First-principles data

At the HSE06 level, the (100) surface of FePt4Ni3 (I4/mmm) (5.7 Å film) shows a work function of 4.79 eV.

According to GGA-PBEsol, Fe₂Co₃(0001) surface (R3̄m, no. 166) (film thickness 8.1 Å) has a work function of 4.42 eV.

At the GGA-PBEsol level, ZrTi₄Co(110) surface (P4/mmm, no. 123) (film thickness 4.2 Å) shows a work function of 3.98 eV.

According to r²SCAN, a (110) slab of PtGe₂ (approx. thickness 11 Å, Pd instead of the outermost Pt) (remark: doubtful) has a work function of 4.66 eV.

According to HSE06, the (001) surface of Zr4TaN4 (I4/m) (9.2 Å film) has a work function of 2.93 eV.

According to HSE06, the (001) surface of Ta4NbGe3 (I4/mcm) (11.4 Å film) has a work function of 4.19 eV.

According to SOGGA, Zr₄AlC₂Sb(112̄0) surface (P6̄m2, no. 187) (film thickness 8.3 Å) has a work function of 3.35 eV.

According to optPBE-vdW, the (110) surface of MgHf4Zn5 (P4/mmm) (6.9 Å film) has a work function of 4.23 eV.

At the GGA-PBEsol level, CdS(110) surface (P4₂/mnm, no. 136) (film thickness 12.5 Å) (remark: doubtful) shows a work function of 4.83 eV. Experimentally, CdS (P63mc) has a work function of 4.7 eV.

At the rMS-RPBEl level, a (100) slab of Ta₂NbAl₂ (thickness: approx. 14 Å, indexing: ordered cell, substitution: In for outermost Al) shows a work function of 4.23 eV.

According to GGA-PBEsol, bismuth at the antimony position in a sheet of SbSe₂ (sublattice concentration 1/12) has a work function of 5.33 eV.

At the GGA-PBEsol level, Ag₈Cu(001) surface (P1̄, no. 2) (film thickness 12.2 Å) shows a work function of 4.28 eV.

According to GGA-PBEsol, the (110) surface of MgTi2Mo (P4/mmm) (9.1 Å film) has a work function of 4.32 eV.

According to HSE06, the (0001) surface of Ti4Al3 (P63/m) (11.2 Å film) has a work function of 4.28 eV.

According to r²SCAN, TaMnGe(101̄0) surface (P6̄2m, no. 189) (film thickness 16.7 Å) (remark: doubtful) has a work function of 4.22 eV.

At the GGA-PBEsol level, Mg₂Pd(101) surface (I4/mcm, no. 140) (film thickness 6.3 Å) shows a work function of 3.87 eV.